Simulation summary

formula	system	functional	remark	d(O–Si) [Å]	oxygen–hafnium bond distance to the adsorbate [Å]
(101) face of alpha-cristobalite SiO2 carrying 4.9 hydroxyls per square nanometre as single silanols	surface O atom (bonded to Si, and to Hf of the adsorbate; 0.3 Å below the adsorbate-free surface's top heavy atom) beside the adsorbed product of the step O-Hf(NEtMe)3* + iPrOH → O-Hf(NEtMe)2(OiPr)* + HNEtMe (earlier: Hf(NEtMe)4 binds at O-H and loses NEtMe as HNEtMe), surface coverage 0.61 nm⁻²	r2SCAN+rVV10	the product may have lower forms	1.59	1.98